r2SCAN+rVV10 gives the band of the bend of OH bonded to Si (mixed with the Si-O stretch of OH bonded to Si; the higher in wavenumber of 2 such; one mode per cell) at the reacting site after the step La-O-H* + HfCl4 → La-O-HfCl3* + HCl (earlier: LaCp3 binds at O-H and loses Cp as CpH, then H2O replaces the grafted group's Cp with OH, releasing CpH (twice)) on SiO2(101) (α-cristobalite, 4.9 single silanols/nm²) (supercell cross-section 1.6 nm²) (remark: not checked against measurements; the product may have lower forms) an integrated IR absorption intensity per cell, polarised along the surface normal of 2.9 km/mol. DFT (PBEsol) gives the band of the C-C stretch of CH bonded to two C (mixed with the bend of CH bonded to two C; the highest in wavenumber of 3 such; 2 modes per cell) at the reacting site after the step N-H* + SiPh(OMe)3 → N-SiPh(OMe)2* + MeOH on (0001)-oriented β-Si3N4 with 6.0 NH2 and 6.0 NH surface species per nm² (supercell cross-section 1.5 nm²) (remark: not checked against measurements; the product may have lower forms; rough, from few k-points) an IR band intensity per simulation cell (sum over both field directions parallel to the surface) of 1.5 km/mol. r2SCAN+rVV10 predicts that the band of the Mo-O stretch of O bonded to Mo and Si (mixed with the Si-O stretch of O bonded to Mo and Si; one mode per cell) at the reacting site after the step O-H* + MoO2Cl2 → O-MoO2Cl* + HCl on Si(100)-(2×1), with one OH and one H on each dimer, and every OH on the same side of the row (1.2 nm² cell) (remark: not checked against measurements; the product may have lower forms) has an integrated IR absorption intensity per cell, polarised along the surface normal of 0.4 km/mol. DFT (PBEsol) predicts that the band of the antisymmetric Al-O stretch of O bonded to three Al and Hf (mixed with the symmetric Hf-O stretch of O bonded to three Al and Hf; Al-O stretch of O bonded to three Al and Hf; one mode per cell) at the reacting site after the step HfCl4 → HfCl3* + Cl* on clean (0001) face of α-phase Al2O3 (supercell cross-section 1.4 nm²) (remark: not checked against measurements; other bonds also changed, which the equation doesn't show; the product may have lower forms) has an integrated IR absorption intensity per cell, polarised along the surface normal of 39 km/mol.